First-principles data

Q: What does ωB97M-V/C-PCM//B3LYP-D4 give for the aqueous cleavage of the Ga-O bond of Ga(OH)2(H2O)-OZn(OH)(H2O)2 (a cluster model of an oxide of In, Ga, Zn or Sn, such as IGZO or ITO) by acid hydrolysis with H3O⁺ (hydrolysis reaction, 3 additional explicit waters, etchant concentration 1 mol/L) (remark: this method missed its lab check; the metal has fewer neighbors than in many solids, so may react far more easily than its film; the metal may hold too few waters; ωB97M-V's barriers on metals are below measured ones; forms with a further bridge, which can be much lower, were left out)?
A: The Gibbs free energy barrier at 25 °C (largest rise from the reactants or any preceding minimum) is 58.3 kJ mol⁻¹ and the base-10 logarithm of the per-bond Eyring rate in s⁻¹ at 25 °C and an etchant concentration of 1 mol L⁻¹ is 2.6.

Task: estimate the ωB97M-V/SMD//B3LYP-D4 result for H₃PO₄-mediated Ge–O bond scission in the GeO₂ model cluster Ge(OH)₃-OGe(OH)₃ in water (with 4 extra explicit water molecules and 1 M etchant, via an associative route) (remark: this method missed its lab check).
Answer: Gibbs free energy barrier at 25 °C (largest rise from the reactants or any preceding minimum) 34.2 kJ mol⁻¹, base-10 logarithm of the per-bond Eyring rate in s⁻¹ at 25 °C and an etchant concentration of 1 mol L⁻¹ 6.8 and decimal logarithm of the second-order Eyring rate coefficient per bond in dm³ mol⁻¹ s⁻¹ at 25 °C and infinite dilution 6.8

Task: estimate the PBE0-D3(BJ)/SMD//B3LYP-D4 result for the Si–N bond-breaking reaction of the SiCN model cluster Si(CH₃)₃-NHSiH₃ with HO₂⁻ (O–O bond retained) in water (3 additional explicit water molecules, 1 M etchant, associative pathway, not the lowest path found) (remark: this method missed its lab check; ωB97M-V's Si-N barriers are far below those from measured etch rates).
Answer: Gibbs free energy barrier at 25 °C (largest rise from the reactants or any preceding minimum) 96.4 kJ mol⁻¹

Task: estimate the LC-ωPBE-D3(BJ)/SMD//B3LYP-D4 result for the aqueous cleavage of the Ge-Si bond of GeH2(SiH3)-SiH3 (a cluster model of SiGe) by OH⁻ (6 further explicit waters, etchant at 1 mol/L, direct path with no adduct) (remark: this method missed its lab check; ωB97M-V's barriers for Ge and SiGe are far above those from measured etch rates).
Answer: Gibbs free energy barrier at 25 °C (largest rise from the reactants or any preceding minimum) 130.5 kJ mol⁻¹ and base-10 logarithm of the per-bond Eyring rate in s⁻¹ at 25 °C and an etchant concentration of 1 mol L⁻¹ -10.1

Task: estimate the ωB97M-V/C-PCM//B3LYP-D4 result for NH₂O⁻-induced Ge–Ge cleavage of GeH(GeH₃)₂-GeH₃ in water (cluster model for Ge) (explicit solvation by 3 extra waters, 1 molar etchant, direct channel, not via an adduct) (remark: this method missed its lab check; ωB97M-V's barriers for Ge and SiGe are far above those from measured etch rates).
Answer: Gibbs free energy barrier at 25 °C (largest rise from the reactants or any preceding minimum) 127.6 kJ mol⁻¹ and base-10 logarithm of the per-bond Eyring rate in s⁻¹ at 25 °C and an etchant concentration of 1 mol L⁻¹ -9.6

Task: estimate the PBE0-D3(BJ)/SMD//B3LYP-D4 result for the aqueous oxidation of the Si-Si bond of SiF3-SiH(SiH3)2 (a cluster model of silicon) by HO2⁻ (3 further explicit waters, etchant at 1 mol/L, multistep oxidation) (remark: this method missed its lab check; another path, with a much lower barrier, may be taken instead).
Answer: Gibbs free energy barrier at 25 °C (largest rise from the reactants or any preceding minimum) 26.0 kJ mol⁻¹ and base-10 logarithm of the per-bond Eyring rate in s⁻¹ at 25 °C and an etchant concentration of 1 mol L⁻¹ 8.2

Q: What does ωB97M-V/C-PCM//B3LYP-D4 give for the aqueous cleavage of the Al-As bond of Al(OH)2(H2O)-AsH2 (a cluster model of AlAs) by OH⁻ (3 further explicit waters, etchant at 1 mol/L, hydrolysis) (remark: this method missed its lab check; the metal has fewer neighbors than in many solids, so may react far more easily than its film; the metal may hold too few waters; ωB97M-V's barriers on metals are below measured ones)?
A: The Gibbs free energy barrier at 25 °C (largest rise from the reactants or any preceding minimum) is 20.9 kJ mol⁻¹ and the base-10 logarithm of the per-bond Eyring rate in s⁻¹ at 25 °C and an etchant concentration of 1 mol L⁻¹ is 9.1.

Q: What does r2SCAN-D4/SMD//B3LYP-D4 give for the HCl-assisted H₂O₂ oxidation of the Si-Si bond of the Si model cluster SiH₂(OH)-SiH₃ in aqueous solution (3 more explicit waters, c(etchant) = 1 mol/L, etchant preassembled, oxidation in multiple steps) (remark: this method missed its lab check)?
A: The Gibbs free energy barrier at 25 °C (largest rise from the reactants or any preceding minimum) is 49.8 kJ mol⁻¹ and the log10 of the Eyring rate constant per bond (s⁻¹) at 25 °C and 1 M preassociated etchant is 4.1.

Task: estimate the ωB97M-V/SMD//B3LYP-D4 result for the cleavage of the Si–Si bond in the Si cluster model Si(SiH₃)₃-SiH₃ by aqueous NH₂O⁻ (with 3 extra explicit water molecules and 1 M etchant, via an associative route) (remark: this method missed its lab check).
Answer: Gibbs free energy barrier at 25 °C (largest rise from the reactants or any preceding minimum) 88.3 kJ mol⁻¹, base-10 logarithm of the per-bond Eyring rate in s⁻¹ at 25 °C and an etchant concentration of 1 mol L⁻¹ -2.7 and decimal logarithm of the second-order Eyring rate coefficient per bond in dm³ mol⁻¹ s⁻¹ at 25 °C and infinite dilution -2.7

Q: What does ωB97M-V/C-PCM//B3LYP-D4 give for the In-N hydrolysis step in acidic wet etching of InN (modeled by the InF₂(H₂O)-NHIn(OH)₂(H₂O) cluster) with aqueous H₃O⁺ (hydrolysis reaction, 3 additional explicit waters, etchant concentration 1 mol/L) (remark: this method missed its lab check; the metal has fewer neighbors than in many solids, so may react far more easily than its film; the metal may hold too few waters; ωB97M-V's barriers on metals are below measured ones; forms with a further bridge, which can be much lower, were left out)?
A: The Gibbs free energy barrier at 25 °C (largest rise from the reactants or any preceding minimum) is 70.1 kJ mol⁻¹ and the base-10 logarithm of the per-bond Eyring rate in s⁻¹ at 25 °C and an etchant concentration of 1 mol L⁻¹ is 0.5.

Task: estimate the LC-ωPBE-D3(BJ)/SMD//B3LYP-D4 result for the aqueous cleavage of the Si-O bond of Si(OH)3-OAs(OH)2 (a cluster model of arsenic-doped oxide) by H3PO4 with H3O⁺ (3 further explicit waters, etchant at 1 mol/L, its parts already together, associative path) (remark: this method missed its lab check).
Answer: Gibbs free energy barrier at 25 °C (largest rise from the reactants or any preceding minimum) 53.6 kJ mol⁻¹ and log10 of the Eyring rate constant per bond (s⁻¹) at 25 °C and 1 M preassociated etchant 3.4

Q: What does LC-ωPBE-D3(BJ)/SMD//B3LYP-D4 give for the aqueous cleavage of the Si-O bond of Si(OSiH3)2(OH)-OH (a cluster model of SiO2) by H2PO4⁻ (3 further explicit waters, etchant at 1 mol/L, associative path) (remark: this method missed its lab check)?
A: The Gibbs free energy barrier at 25 °C (largest rise from the reactants or any preceding minimum) is 44.1 kJ mol⁻¹ and the base-10 logarithm of the per-bond Eyring rate in s⁻¹ at 25 °C and an etchant concentration of 1 mol L⁻¹ is 5.1.

Q: What does ωB97M-V/C-PCM//B3LYP-D4 give for the cleavage of the Si–Si bond in the Si cluster model SiH(SiH₃)₂-SiH₃ by aqueous OH⁻ (with 3 extra explicit water molecules and 1 M etchant, via an associative route) (remark: this method missed its lab check)?
A: The Gibbs free energy barrier at 25 °C (largest rise from the reactants or any preceding minimum) is 48.9 kJ mol⁻¹ and the base-10 logarithm of the per-bond Eyring rate in s⁻¹ at 25 °C and an etchant concentration of 1 mol L⁻¹ is 4.2.

Q: What does DLPNO-CCSD(T)/CBS//B3LYP-D4 plus ωB97M-V/SMD solvation give for the aqueous cleavage of the Si-O bond of Si(OH)2F-OSi(OH)3 (a cluster model of SiO2) by HF (2 further explicit waters, etchant at 1 mol/L, an alternative to the lowest path found, associative path) (remark: this method missed its lab check)?
A: The Gibbs free energy barrier at 25 °C (largest rise from the reactants or any preceding minimum) is 53.3 kJ mol⁻¹.